Calculated properties

BeHgZn₂Te₄ (Pm, monoclinic), +4.5% biaxial strain in the (001) plane, other dimensions held; GGA-PBEsol; energy relative to the unstrained structure 36.10 meV atom⁻¹; avg. in-plane stress (+ = tension) 4.230 GPa
KBiHf$_2$O$_6$ (Pmm2, No. 25), uniaxially strained by +3% along [010]; RPBE; energy relative to the unstrained structure 6.872 meV atom⁻¹; uniaxial stress (tension positive) 4.662 GPa
Ru$_2$GaP (P2$_1$, No. 4), uniaxially strained by -3% along [001]; MACE-MPA-0 (machine-learned potential); energy relative to the unstrained structure 5.761 meV atom⁻¹; uniaxial stress (tension positive) -4.504 GPa
GeSi3O8 (Cmmm), +1.6% biaxial strain in the (001) plane; PET-OMAD-S+D3(BJ) (machine-learned potential); energy relative to the unstrained structure 6.058 meV atom⁻¹; avg. in-plane stress (+ = tension) 7.187 GPa